Crystal	Symmetry	Case	Method	Remark	Result	observed
In2Al2P3As	R3m	V_{In}^0 (next to 4 P), 32-atom simulation cell, with respect to the elemental phases	PBE	doubtful	energy of formation 3.89 eV	-
SnGe6Si	P3m1	P_{Si}, 1/4 substitution	rev-vdW-DF2	-	calculated highest occupied to lowest unoccupied eigenvalue gap 0.000 eV	-
MgZnO2	P4/mmm	(110) surface, 8.5 Å film	HSE06@PBE	-	electron affinity 2.89 eV	-
InAl3O6	R3	N_{O} (3-fold site), 16.7% N substitution	SCAN	-	total spin magnetic moment of the cell 1 μ_B; highest spin magnetic moment among all atomic sites 0.295 μ_B	-
TiGeSb	P4/nmm	(1 0 0) facet, d_slab = 9.2 Å	PBE	doubtful: it includes the strain energy of another functional's geometry	specific surface energy 1.21 J/m^2	-
3R-MoSSe	R3m	two-dimensional structure, 1 ML	PBE+D3(BJ)	-	ΔEf -0.74 eV/atom	-
TiCoCu2	Pmmm	(1 1 0) facet, d_slab = 4.3 Å	PBE	doubtful	D(E) averaged from about 0.2 eV below to about 0.2 eV above EF 1.143 states/eV per atom; DOS spin polarization near EF 9.75 %; highest spin magnetic moment among all atomic sites 0.135 μ_B	-
L12 Fe3Ni	Pm-3m	(111) surface, 8.1 Å film	revPBE	-	work function Φ 4.64 eV	-
NiClI	R3m	two-dimensional structure, 1 ML	HSE06	doubtful	electron affinity 3.63 eV	-
bismuth oxyselenide	I4/mmm	(1 0 0) facet, d_slab = 3.9 Å	PW91	doubtful: it includes the strain energy of another functional's geometry	specific surface energy 0.32 J/m^2	-
In2Ga9GeAs12	Cm	two solute atoms near each other	PBEsol	-	pair interaction energy E_int (negative values indicate attraction) 0.071 eV	-
Cd2Bi2S4IBr	Cm	-	PBE0	-	calculated energy band gap 3.19 eV	-
AuInSn	P3m1	(11-20) facet, d_slab = 3.7 Å	PET-OMAD-S (machine-learned potential)	-	specific surface energy 0.66 J/m^2	-
vacancy-ordered double perovskite dicesium tin hexaiodide	-	(1 1 1) facet, d_slab = 7.0 Å	PBE0@PBE	-	IP 6.86 eV	Cs2SnI6 (Fm-3m): ionisation energy = 5.92 eV (approximate value, X-ray photoelectron spectroscopy)
LiBC5	Amm2	Ni_{Li}, 25% Ni substitution	BLYP	-	D(E) averaged from about 0.4 eV below to about 0.4 eV above EF 0.113 states/eV per atom; DOS spin polarization near EF -34.74 %; total spin magnetic moment of the cell 0.598 μ_B; highest spin magnetic moment among all atomic sites 0.470 μ_B	-
stannic sulfide	-	S_{Sn}^0 in a sheet, 36-atom host supercell	PBEsol	-	IP 6.69 eV	-